{"compound": "Cs2OTe2", "space_group": "Cc", "method": "r2SCAN+rVV10", "formation energy per atom [eV per atom]": -1.1}
{"compound": "orthorhombic Au2InAlTe4", "space_group": "I222", "method": "r²SCAN", "formation energy per atom [eV per atom]": -0.4}
{"compound": "triclinic (As2F2)(AsCl3)6", "space_group": "P-1", "method": "rev-vdW-DF2", "formation energy per atom [eV per atom]": -0.8}
{"compound": "ScTi3B6", "space_group": "Amm2", "method": "r²SCAN", "formation energy per atom [eV per atom]": -0.9}
{"compound": "YAg3OBr3Cl", "space_group": "P4/nmm", "method": "r²SCAN", "formation energy per atom [eV per atom]": -1.4}
{"compound": "Cr4C3N", "space_group": "Fmm2", "method": "r²SCAN", "formation energy per atom [eV per atom]": -0.1}
{"compound": "rhombohedral Ag3Cd3Ga4Te10", "space_group": "R32", "method": "r2SCAN+rVV10", "formation energy per atom [eV per atom]": -0.3}
{"compound": "Cu3TiTa3O11", "space_group": "Cc", "method": "r2SCAN+U", "formation energy per atom [eV per atom]": -2.5}
{"compound": "hexagonal NOF3", "space_group": "P6_3mc", "method": "r2SCAN+rVV10", "formation energy per atom [eV per atom]": -0.6}
{"compound": "rhombohedral NaCuF2", "space_group": "R-3m", "method": "HSE06+D3", "formation energy per atom [eV per atom]": -2.0}
{"compound": "monoclinic Li3Pb2Lu3Te8", "space_group": "P2/m", "method": "r2SCAN+rVV10", "formation energy per atom [eV per atom]": -1.2}
{"compound": "Lu2Cu4O5", "space_group": "P21/m", "method": "r²SCAN", "formation energy per atom [eV per atom]": -2.0}